YNbCN (P-6m2) by PET-MAD-S 1.6 (machine-learned potential) -> lowest optical phonon at the zone centre (negative if imaginary) 110.6 cm⁻¹
In3Te2S2 (C2/m) by MACE-MPA-0 (machine-learned potential) -> lowest optical phonon at the zone centre (negative if imaginary) 36.30 cm⁻¹
ordered CdS0.25Se0.5Te0.25 (R3m) by PET-MAD-S 1.6 (machine-learned potential) -> lowest optical phonon at the zone centre (negative if imaginary) 41.90 cm⁻¹
Ir2Pt3Ni2 (R3m) by MACE-MPA-0 (machine-learned potential) -> lowest optical phonon at the zone centre (negative if imaginary) 41.12 cm⁻¹
CaGe2S3 (P-3m1) by SevenNet-0 (machine-learned potential) -> lowest optical phonon at the zone centre (negative if imaginary) -144.4 cm⁻¹
Co5Cu2 (Immm) by PET-OMat-S (machine-learned potential) -> lowest optical phonon at the zone centre (negative if imaginary) 77.46 cm⁻¹
Ir2CdGa (Fm-3m) by GGA-PBEsol -> lowest optical phonon at the zone centre (negative if imaginary) 123.1 cm⁻¹
Co6PdGe4 (P3m1) by SevenNet-0 (machine-learned potential) -> lowest optical phonon at the zone centre (negative if imaginary) 44.05 cm⁻¹
C10H24N2NiO6 (C2), at 1 GPa by r²SCAN+rVV10 -> lowest optical phonon at the zone centre (negative if imaginary) -56.18 cm⁻¹
TaW2N3 (R32) by GGA-PBEsol -> lowest optical phonon at the zone centre (negative if imaginary) 144.5 cm⁻¹
CoMn7 (Fm-3m) by GGA-PBEsol (remark: not the ground state; doubtful) -> lowest optical phonon at the zone centre (negative if imaginary) 87.74 cm⁻¹
AlYZn2 (Fm-3m) by GGA-PBEsol -> lowest optical phonon at the zone centre (negative if imaginary) 136.2 cm⁻¹